crystal; case; theory; remark; ⁶⁷Zn quadrupolar coupling constant C_Q [MHz]
amorphous Ga-Zn oxide (Ga:Zn = 1:5); Zn atom (bonded to 4 O at 1.90 to 2.05 Å), defect-free, quenched sample 5; LAK on r²SCAN geometries; "such values missed their lab check; a learned potential made the glass"; 25.1
a-Ga-Zn-O (cation ratio Ga:Zn = 1:2); "Zn atom (bonded to 4 O; 3.86 Å from the defect) at interstitial H (charge +1; as a hydroxyl; nearest metals Zn at 2.4 Å, Ga at 2.4 Å, Zn at 2.5 Å, Zn at 2.7 Å and Ga at 2.9 Å)"; HSE06 on r²SCAN geometries; "such values missed their lab check; a learned potential made the glass; the sign means little, as η is near 1"; 18.3
amorphous Ga-Zn oxide (Ga:Zn = 1:1); "Zn atom (bonded to 4 O; 3.63 Å from the defect) at interstitial H (charge -1; as H on metal; nearest metals Zn at 1.7 Å, Ga at 1.8 Å, Zn at 3.1 Å, Zn at 3.2 Å and Ga at 3.2 Å)"; HSE06 on r²SCAN geometries; "such values missed their lab check; a learned potential made the glass; usually not the lowest form at this charge; the sign means little, as η is near 1"; -30.9